DFT results

When Cu2NiSiO5 in C2/m is calculated with r2SCAN+U, with HSE06's ε∞, the highest phonon frequency at Γ with the non-analytical term correction is 1017 cm-1 and the highest principal index of refraction is 1.95.
Experimentally, GaAsO4 (P3121) has a density of 4.2 g/cm³ (hexagonal). We ran r2SCANh on quartz-type GaAsO₄ and found that its calculated smallest direct gap is 5.27 eV, its calculated band gap in the presence of spin-orbit coupling is 5.19 eV, its theoretical density is 4.21 g cm⁻³ and its energy above the convex hull of competing phases is -63 meV per atom.
When Zn₈Y₂Ba₂O₁₃ in P1 is calculated with r²SCAN, the theoretical density is 5.53 g cm⁻³, the energy above the convex hull of competing phases is 45 meV per atom and the E_coh per atom is 4.68 eV atom⁻¹.
In the lab, CuS (P63/mmc) shows a cohesive energy of 670.2 kJ/mol (298 K). In the lab, CuS (covellite, P63/mmc) shows a density of 4.76 g/cm³ (natural, 0.14% Fe, 0.11% insoluble). When CuS in R-3m (no spin) is calculated with r²SCAN, the theoretical density is 4.63 g cm⁻³, the E_coh per atom is 3.64 eV atom⁻¹ and the electronic DOS g(EF) is 0.281 per eV per atom.
We ran an optimally tuned hybrid with spin-orbit coupling on CuAg₃Cl₄ in Pmn2₁ and found that its calculated bandgap is 2.90 eV.
When MnCuCl₃ in C2/m is calculated with r2SCAN+U+rVV10, the max. atomic moment is 4.48 μ_B, the saturation magnetic polarisation Js is 0.00 T and the E(lowest non-FM order) − E(FM) is -1 meV per magnetic atom.
We ran r²SCAN on Sc2Cu3 in I4/mmm and found that its total magnetic moment per atom is 0.00 μ_B/atom.
When NiZnMg₃₀O₃₂ in P4/mmm (temperature: 300, mass of: Zn, mass: 118.7) is calculated with Boltzmann equation in r2SCAN+U, with Zn's mass set to 118.7 (remark: without scattering by spins), the r2SCAN+U phonon thermal conductivity in the b direction at 300 K from the Boltzmann transport equation with one element's atomic mass changed is 26.14 W/mK and the lattice thermal conductivity along the c axis at 300 K (BTE, r2SCAN+U, one element's mass altered) is 25.99 W/mK.
When ilmenite-type MnNiO₃ in R3̄ is calculated with r2SCAN+U, the enthalpy of formation is -1.66 eV atom⁻¹.
When α-ThSi2-type LaSi₂ is calculated with r²SCAN, the shear modulus G is 42 GPa and the E is 108 GPa.
In the lab, SiO2 (amorphous) shows an ionisation energy of 9.4 eV. We ran r²SCAN on SiO₂ (100) in I4̄2d and found that its ionization potential is 8.66 eV.
When WNbB₃ in Cmcm is calculated with r²SCAN, the enthalpy of formation is -0.61 eV atom⁻¹.